r2SCAN gives Co2RhPt [Cmcm] a net moment of 1.39 μB/atom.
PBEsol predicts that Nb4Sc4Ba7RbO24 [P-43m, no. 215] has a net moment of 0.00 μB/atom.
r2SCAN gives Sr2NF [Pnma, no. 62] a net moment of 0.00 μB/atom.
r2SCAN gives MgSc3B4F [P3m1, no. 156] (remark: the magnetic order is undecided) a net moment of 0.02 μB/atom.
r2SCAN predicts that NiYbP [P63/mmc, no. 194] (remark: the magnetic order is undecided) has a net moment of 0.07 μB/atom.
r²SCAN+rVV10 predicts that BiSn2Ba2 [Cmmm, no. 65] has a net moment of 0.00 μB/atom.
HSE06 gives CuKO [I4/mmm, no. 139] a net moment of 0.00 μB/atom.
r2SCAN predicts that RbTa2N3 [P-3m1] has a net moment of 0.00 μB/atom.
HSE06 predicts that LuScAl2O6 [Pmn21] has a net moment of 0.00 μB/atom.
r²SCAN+rVV10 gives pilsenite (Bi4Te3) [R-3m, no. 166] a net moment of 0.00 μB/atom.
r²SCAN+U gives TcNi4Mg12LiO18 [P4/nmm, no. 129] (remark: the magnetic order is undecided) a net moment of 0.00 μB/atom.
r2SCAN predicts that Ag2Rb3H4I4F5 [P-42m, no. 111] has a net moment of 0.00 μB/atom.
r²SCAN+rVV10 predicts that ZrPtBa2O6 [Fm-3m, no. 225] has a net moment of 0.00 μB/atom.
r2SCAN predicts that Pt5Y10Sb [P4/nbm, no. 125] (remark: the magnetic order is undecided) has a net moment of 0.06 μB/atom.
r2SCAN predicts that Ag11ScRuO4(PO4)3 [P1] has a net moment of 0.00 μB/atom.
r²SCAN+rVV10 gives WN18 [P-3, no. 147] a net moment of 0.00 μB/atom.
HSE06+D3 predicts that AuSO4 [Pbca, no. 61] has a net moment of 0.00 μB/atom.
r2SCAN predicts that BaCd2WN4 [I-42m] has a net moment of 0.00 μB/atom.
r2SCAN predicts that Li5Ru4O12 [P2/m] has a net moment of 0.00 μB/atom.
r2SCAN predicts that Hf4Tl2N3 [P-3m1, no. 164] has a net moment of 0.00 μB/atom.
r2SCAN gives RhIn2 [P4/mmm] a net moment of 0.00 μB/atom.
r2SCAN gives BeB2C2 [Pmmn, no. 59] a net moment of 0.00 μB/atom.
r2SCAN predicts that Ti4ZrN6 [Cmcm, no. 63] has a net moment of 0.00 μB/atom.
r²SCAN+rVV10 predicts that ScK3Te3 [C2/m, no. 12] has a net moment of 0.00 μB/atom.
r²SCAN+rVV10 gives TiSn2O4 [Pbam] a net moment of 0.00 μB/atom.
r²SCAN+rVV10 predicts that K5Tl3O [Immm] has a net moment of 0.00 μB/atom.
r2SCAN gives Al3RaSi [P4/nmm, no. 129] a net moment of 0.00 μB/atom.
r2SCAN gives Hf3Sc2Si3 [P63/mcm, no. 193] a net moment of 0.00 μB/atom.
r2SCAN gives ZnNa2F4 [Fd-3m, no. 227] a net moment of 0.00 μB/atom.
r2SCAN predicts that GaHf3C2 [P-3m1, no. 164] has a net moment of 0.00 μB/atom.
r2SCAN gives SrRhGe3 [I4mm] a net moment of 0.00 μB/atom.
r²SCAN+D4 predicts that Ti2GeTe2 [P-3c1] has a net moment of 0.00 μB/atom.